Computed values

amorphous HfO2 with 6.7 OH per nm², reaction O-H* + ZnEt2 → O-ZnEt* + C2H6 (ZnEt2 = diethylzinc) at a full inhibitor layer of aniline (bound by aniline + OH* → C6H6N* + H2O; 4.2 per nm²), 1.19 nm² cell, gas at 10 Pa
functional: transition-state theory on r2SCAN+rVV10
remark: not checked against measurements; one patch of a glass that a learned potential made; with estimated vibrations
log10 of the net rate per site in s⁻¹ at 150 °C, ignoring competing reactions: -9.7
log10 of the net rate per site in s⁻¹ at 250 °C, ignoring competing reactions: -8.2
log10 of the net rate per site in s⁻¹ at 350 °C, ignoring competing reactions: -7.2

TiN(111), with a full layer of O in the places of the next N, and H on one O in three, carrying the product of O-H* + MoCp2H2 → O-MoH(C5H5)2* + H2, reaction MoH(C5H5)2* + H2 → MoH2(C5H5)2* + H* (with that H on an atom that held the fragment), 10 Pa gas pressure, 0.93 nm² cell
functional: transition-state theory on rev-vdW-DF2//r2SCAN+rVV10
remark: not checked against measurements; a by-product's leaving isn't counted; a product has no bond to the surface, and might desorb; a structure isn't fully relaxed; other bonds change too; the precursor's own reaction is doubtful; the reference surface relaxed to a lower form
log10 of the net rate per site in s⁻¹ at 150 °C, ignoring competing reactions: -8.6
log10 of the net rate per site in s⁻¹ at 250 °C, ignoring competing reactions: -6.4
log10 of the net rate per site in s⁻¹ at 350 °C, ignoring competing reactions: -5.0
log10 of the net rate per site in s⁻¹ at 450 °C, ignoring competing reactions: -3.9

methylated amorphous SiO₂ with 2.8 Si-CH₃/nm² and 1.4 OH/nm² (model of SiOCH), reaction O-H* + Co(iPr-amd)2 → O-Co(iPr-amd)* + HiPr-amd (Co(iPr-amd)2 = bis(N,N'-diisopropylacetamidinato)cobalt) at a full inhibitor layer of (dimethylamino)trimethylsilane (bound by SiMe3(NMe2) + H* → SiC3H9* + C2H7N; 0.7 per nm²), 10 Pa gas pressure, 1.45 nm² cell
functional: transition-state theory on HSE06-D3(BJ)//r2SCAN+rVV10
remark: not checked against measurements; from a constrained structure, not a true saddle; its electronic state is in doubt; one patch of a glass that a learned potential made; the slab may have a lower form; with estimated vibrations
log10 of the net rate per site in s⁻¹ at 150 °C, ignoring competing reactions: -2.4
log10 of the net rate per site in s⁻¹ at 250 °C, ignoring competing reactions: -1.9
log10 of the net rate per site in s⁻¹ at 350 °C, ignoring competing reactions: -2.0